Calculations on BaB2S6 [Cmce] with DFT-r2SCAN yield a mean on-site interatomic force constant (IFC) for Ba of 46 N/m, a mean on-site interatomic force constant (IFC) for B of 255 N/m and a mean on-site interatomic force constant (IFC) for S of 184 N/m. With DFT-r2SCAN, we obtain for calcite-type ScBO3 [R-3c] a mean on-site interatomic force constant (IFC) for Sc of 231 N/m, a mean on-site interatomic force constant (IFC) for B of 609 N/m and a mean on-site interatomic force constant (IFC) for O of 325 N/m. With DFT-r2SCAN, we obtain for Ba4Au3Si20 [Pm-3n] a mean on-site interatomic force constant (IFC) for Ba of 50 N/m, a mean on-site interatomic force constant (IFC) for Au of 121 N/m and a mean on-site interatomic force constant (IFC) for Si of 160 N/m. With r2SCAN+U, we obtain for Cr2ReO6 [P42/mnm] a mean on-site interatomic force constant (IFC) for Cr of 354 N/m, a mean on-site interatomic force constant (IFC) for Re of 641 N/m and a mean on-site interatomic force constant (IFC) for O of 260 N/m. Calculations on HoCrO3 [Pnma] with r2SCAN+U yield a mean on-site interatomic force constant (IFC) for Ho of 235 N/m, a mean on-site interatomic force constant (IFC) for Cr of 382 N/m and a mean on-site interatomic force constant (IFC) for O of 215 N/m. With DFT-r2SCAN, we obtain for HgBeS2 [Pna21] a mean on-site interatomic force constant (IFC) for Hg of 75 N/m, a mean on-site interatomic force constant (IFC) for Be of 123 N/m and a mean on-site interatomic force constant (IFC) for S of 149 N/m. Calculations on NiRhP [P4/nmm] with DFT-r2SCAN yield a mean on-site interatomic force constant (IFC) for Ni of 196 N/m, a mean on-site interatomic force constant (IFC) for Rh of 164 N/m and a mean on-site interatomic force constant (IFC) for P of 207 N/m. Calculations on CaTiO3 [P21/c] with DFT-r2SCAN yield a mean on-site interatomic force constant (IFC) for Ca of 135 N/m, a mean on-site interatomic force constant (IFC) for Ti of 469 N/m and a mean on-site interatomic force constant (IFC) for O of 208 N/m. With r2SCAN+rVV10, we obtain for SiS2 [P21/c] a mean on-site interatomic force constant (IFC) for Si of 316 N/m and a mean on-site interatomic force constant (IFC) for S of 184 N/m. Calculations on EuGe3 [P63/mmc] with DFT-r2SCAN yield a mean on-site interatomic force constant (IFC) for Eu of 64 N/m and a mean on-site interatomic force constant (IFC) for Ge of 76 N/m. With DFT-r2SCAN, we obtain for Mn2IrS4 [P4122] a mean on-site interatomic force constant (IFC) for Mn of 120 N/m, a mean on-site interatomic force constant (IFC) for Ir of 301 N/m and a mean on-site interatomic force constant (IFC) for S of 157 N/m. With r2SCAN+rVV10, we obtain for RbAuBr2Cl2 [C2/c] a mean on-site interatomic force constant (IFC) for Rb of 23 N/m, a mean on-site interatomic force constant (IFC) for Au of 273 N/m, a mean on-site interatomic force constant (IFC) for Br of 77 N/m and a mean on-site interatomic force constant (IFC) for Cl of 92 N/m. Calculations on CaPtSi3 [I4mm] with DFT-r2SCAN yield a mean on-site interatomic force constant (IFC) for Ca of 67 N/m, a mean on-site interatomic force constant (IFC) for Pt of 215 N/m and a mean on-site interatomic force constant (IFC) for Si of 134 N/m. With r2SCAN+rVV10, we obtain for CuInSiSe4 [I-4] a mean on-site interatomic force constant (IFC) for Cu of 65 N/m, a mean on-site interatomic force constant (IFC) for In of 139 N/m, a mean on-site interatomic force constant (IFC) for Si of 237 N/m and a mean on-site interatomic force constant (IFC) for Se of 140 N/m. Calculations on Y4ZrN5 [I4/m] with DFT-r2SCAN yield a mean on-site interatomic force constant (IFC) for Y of 219 N/m, a mean on-site interatomic force constant (IFC) for Zr of 198 N/m and a mean on-site interatomic force constant (IFC) for N of 155 N/m. Calculations on BaY2Si3O10 [P21/m] with DFT-r2SCAN yield a mean on-site interatomic force constant (IFC) for Ba of 87 N/m, a mean on-site interatomic force constant (IFC) for Y of 251 N/m, a mean on-site interatomic force constant (IFC) for Si of 735 N/m and a mean on-site interatomic force constant (IFC) for O of 299 N/m.